First-principles data

With PBE+D3(BJ), we obtain for neutral Cᵢ in Se (P3₁21, trigonal) (calculated in a cell of 27 atoms) a largest displacement magnitude among host-lattice atoms of 1.077 Å.